Computed values

| crystal | space group | case | method | remark | result |
|---|---|---|---|---|---|
| zinc molybdenum oxide ZnMoO<sub>4</sub> | C2/m | N substitutional on O (site 3 of 5), 1 of 16 replaced | BEEF-vdW | - | net spin magnetic moment per cell 0.999 μB; maximum atom-resolved spin moment 0.570 μB |
| TiSi<sub>3</sub>C<sub>4</sub> | P3m1 | P substitutional on C (site 4 of 8), doped with 12.5% phosphorus | DFT-LDA | doubtful | net spin magnetic moment per cell 0.000 μB; maximum atom-resolved spin moment 0.000 μB |
| Mg3Cd2Zn3S8 | Pm | Sb substituting for Mg (site 3 of 3), 1 in 6 | DFT-LDA | doubtful | net spin magnetic moment per cell 0.330 μB; maximum atom-resolved spin moment 0.170 μB |
| 1T-PtS<sub>2</sub> | - | Bi substitutional on S, 1 of 18 replaced | HSE06+D3(BJ) | doubtful | net spin magnetic moment per cell 0.000 μB; maximum atom-resolved spin moment 0.000 μB |
| CsTlIn2I4 | P2/m | neutral In vacancy (site 1 of 2), 32-atom cell | r2SCAN meta-GGA | doubtful | net spin magnetic moment per cell 1 μB |
| CuSiO<sub>3</sub> | Pmma | Pt substitutional on Cu, 1 of 6 replaced | r2SCAN meta-GGA | not the ground state | net spin magnetic moment per cell 5 μB; maximum atom-resolved spin moment 0.724 μB |
| Nb2WMoSe8 | P3m1 | V substituting for Nb (site 1 of 2), 1 in 8 | HISS | - | net spin magnetic moment per cell 5.967 μB; maximum atom-resolved spin moment 1.956 μB |
| Be<sub>2</sub>Zn<sub>3</sub>SSe<sub>4</sub> | I-4m2 | P substitutional on S, 1 of 5 replaced | r²SCAN+D3(BJ)-ATM | - | net spin magnetic moment per cell 1 μB; maximum atom-resolved spin moment 0.329 μB |
| zinc blende MgSe | - | Cr substitutional on Mg, doped with 12.5% chromium | r2SCAN meta-GGA | - | net spin magnetic moment per cell 4 μB; maximum atom-resolved spin moment 3.688 μB |
| molybdenum gallium oxide MoGaO<sub>4</sub> | I4<sub>1</sub>md | neutral Mo antisite on the Ga site, supercell of 36 atoms | r²SCAN+D3(BJ) | - | net spin magnetic moment per cell 9 μB; maximum atom-resolved spin moment 1.190 μB |
| zinc gallium sulfide ZnGa<sub>2</sub>S<sub>4</sub> | P-42m | Au substitutional on Zn, 1 of 4 replaced | TM | - | net spin magnetic moment per cell 0.999 μB; maximum atom-resolved spin moment 0.216 μB |
| potassium gadolinium telluride KGdTe<sub>2</sub> | R-3m | neutral K vacancy defect, supercell of 28 atoms | r2SCAN meta-GGA | doubtful | net spin magnetic moment per cell 48.83 μB; maximum atom-resolved spin moment 6.787 μB |
| copper tantalum oxide CuTa<sub>2</sub>O<sub>6</sub> | Imm2 | Ti substitutional on Ta, 1 of 8 replaced | vdW-DF2 | - | net spin magnetic moment per cell 3 μB; maximum atom-resolved spin moment 0.578 μB |
| CsHgAlF6 | P312 | neutral Cs interstitial, 27-atom cell | DFT (PBEsol) | - | net spin magnetic moment per cell 1 μB; maximum atom-resolved spin moment 0.334 μB |
| Pb<sub>3</sub>Mn<sub>3</sub>P<sub>2</sub>TeO<sub>14</sub> | P321 | neutral O vacancy defect (site 1 of 3), supercell of 46 atoms | r2SCAN meta-GGA | not the ground state | net spin magnetic moment per cell 30 μB; maximum atom-resolved spin moment 4.207 μB |
| copper zinc tin sulfide Cu<sub>2</sub>ZnSnS<sub>4</sub> | Pmn2<sub>1</sub> | Bi substitutional on S (site 3 of 3), 1 of 16 replaced | r2SCAN meta-GGA | - | net spin magnetic moment per cell 1 μB; maximum atom-resolved spin moment 0.198 μB |